{"compound": "vacant Si site near the interface of SiO₂ on 4H-SiC(11̄00)", "system": "1.9 Å inside the 4H-SiC as measured from interface 1, site with 4 bonds to C", "method": "hybrid DFT (HSE06)", "remark": "one site in one model", "net magnetic moment (spin only) in charge state -3 [μB]": 1, "shortest C···C separation across the vacancy, charge state -3 [Å]": 3.25, "highest Hirshfeld atomic spin density, on C, q = -3 [μB]": 0.56}
{"compound": "O vacancy with 2 N in place of 2 O beside it near the interface of monoclinic HfO2(001) on amorphous SiO2", "system": "within monoclinic HfO₂, 0.7 Å away from interface no. 1", "method": "hybrid DFT (HSE06)", "remark": "one site in one model", "net magnetic moment (spin only) in charge state +3 [μB]": 1, "highest Hirshfeld atomic spin density, on N, q = +3 [μB]": 0.52}